Simulation summary

- PbSnCdBeAs₄ [C2]: PET-OMAD-S (machine-learned potential) energy of mixing from BeCdSn2As4 and BeCdPb2As4 in the I-4 structure 7.322 meV/atom